{"compound": "wurtzite gallium mononitride", "system": "nitrogen-on-gallium antisite defect, charge -2, spin 1, about C1 symmetry, nucleus: Ga with 4 N at 1.91 to 1.95 Å, 4.51 Å from the atom with the most spin", "method": "DD-PBE0 on HSE06 geometries", "remark": "the state is in doubt; the ground state is unsure; the isotropic part lacks core polarization", "isotropic hyperfine parameter a(⁶⁹Ga) [MHz]": 8.10, "b(⁶⁹Ga) (axial hf term, A∥ = a + 2b) [MHz]": 0.75}
{"compound": "monoclinic gallia", "system": "mercury dopant on a gallium site, charge 0, spin 1/2, on the Ga site with 6 O at a mean 2.00 Å, about C1 symmetry, nucleus: Ga with 6 O at 1.92 to 2.10 Å, 3.19 Å from the atom with the most spin", "method": "PBEsol on HSE06 geometries", "remark": "the isotropic part lacks core polarization", "isotropic hyperfine parameter a(⁶⁹Ga) [MHz]": -26.8, "b(⁶⁹Ga) (axial hf term, A∥ = a + 2b) [MHz]": -0.30}